Computed values

At the HSE06 level, a P-vacancy complex (PGe–VGe) in Ge (net magnetization 1 μB (q = -2), 0 μB (q = -3)) (remark: less sure for a partly filled level; such values missed their lab check) shows a spectral width of the emission at T = 0 K (e⁻ capture, initial q = -2) of 0.07 eV and a PL FWHM (0 K, hole capture, initial charge -3) of 0.06 eV.
According to r²SCAN+rVV10, V_N–Cd_B pair in isolated 1L h-BN (remark: depends on the cell's size; not checked against measurements) has a formation energy when neutral (from hcp Cd, α-B and N2 gas) of 9.46 eV.
According to ωB97M-V//ωB97X-D3(BJ), an intermediate of the gas-phase protolysis Ti(N(CH3)2)3Cp + HI → Ti(N(CH3)2)2CpI + HN(CH3)2 (singlet, whose only reacting bonds are the old Ti-N and the new H-N) (remark: not checked against measurements) has an enthalpy minus the summed enthalpies of the isolated reactants, all at 298 K of -112.1 kJ mol⁻¹.
According to optB88-vdW//rev-vdW-DF2, CH3CH(CH3)OH(ads) → CH3C(CH3)OH(ads) + H(ads) on Me-amd-precovered (2.5 nm⁻²) Ir(111) (1.61 nm² cell, Me-amd: N,N'-dimethylacetamidinate) (remark: the same calculation in rev-vdW-DF2 missed its lab check on clean surfaces' barriers; it binds differently on the clean surface; the clean surface's cell may differ in width) has a change in transition-state energy from the clean surface, with both energies relative to the gas of 0.22 eV.